Within r²SCAN, YMo5 in P21/m is found to have a formation energy of 0.06 eV per atom.